First-principles data

compound & space group & case & theory & result \\
\hline
KIr(HF2)F4 & P1 & - & r²SCAN shifted to the HSE06 gap & zero-frequency electronic refractive index 1.54; high-frequency dielectric constant 2.38; 589 nm refractive index 1.57; long-wavelength birefringence 0.112; birefringence at 589 nm 0.121; energy at which direct absorption first reaches 1 per micrometre 2.50 eV \\
UCdBi$_{2}$ & P4/mmm, tetragonal & - & r²SCAN+rVV10 & orbital-resolved DOS at E$_{F}$ for U 6d (eV⁻¹ per U atom) 0.54; orbital-resolved DOS at E$_{F}$ for U 5f (eV⁻¹ per U atom) 1.44; orbital-resolved DOS at E$_{F}$ for Cd 4d (eV⁻¹ per Cd atom) 0.006; orbital-resolved DOS at E$_{F}$ for Bi 6s (eV⁻¹ per Bi atom) 0.015; orbital-resolved DOS at E$_{F}$ for Bi 6p (eV⁻¹ per Bi atom) 0.43 \\
Sr$_{2}$Ni$_{8}$P & Amm2, orthorhombic & - & DFT-r2SCAN & Bader volume averaged over Sr sites 16.0 Å³; Bader volume averaged over Ni sites 14.0 Å³; Bader volume averaged over P sites 16.8 Å³ \\
LaMnSi & P4/nmm, tetragonal & - & DFT-r2SCAN & L* 75; color coordinate a* -1; CIE b* 2; chroma C* 2 \\
Y4HfIr5 & P4/mmm & 193Ir Mössbauer spectrum & DFT-r2SCAN & mean IS (vs. metallic Ir) 1.33 mm/s \\
SrScPd$_{2}$Al$_{4}$ & Amm2, orthorhombic & - & DFT-r2SCAN & real dielectric function ε$_{1}$(633 nm) -1.4; absorptive part ε$_{2}$ of the complex permittivity for 633 nm light 18 \\
Cs$_{2}$Ni$_{2}$RhS$_{4}$ & Fmmm, orthorhombic & - & r²SCAN+rVV10 & calculated width of the forbidden gap in the insulating spin sub-band 1.10 eV \\
ScZr$_{2}$N$_{2}$ & Immm, orthorhombic & - & DFT-r2SCAN & mean ε2 over 800–2500 nm (interband only, no Drude term) 21 \\
NbMnAu2 & P4/mmm & - & DFT-r2SCAN & d ln μ/d ln V of the magnetic moment μ 0.45; bulk modulus −V(∂P/∂V) 150 GPa \\
TlAcO$_{3}$ & P2$_{1}$/m, monoclinic & - & DFT-r2SCAN & band gap pressure coefficient 17.6 meV/GPa; calculated bandgap volume deformation potential α$_{V}$ -1.53 eV; calculated direct-gap volume deformation potential a$_{V}$ -1.63 eV; bulk modulus −V(∂P/∂V) 87.0 GPa \\
Er4Ni2InGe4 & C2/m & - & DFT-r2SCAN & mean ε2 over 800–2500 nm (interband only, no Drude term) 25 \\
Sc$_{5}$ZnSn$_{3}$ & P6$_{3}$/mcm, hexagonal & - & DFT-r2SCAN & Sn 5p PDOS per atom integrated over occupied states 3.4; centroid of the occupied Sn 5p PDOS (E$_{F}$ = 0) -2.47 eV \\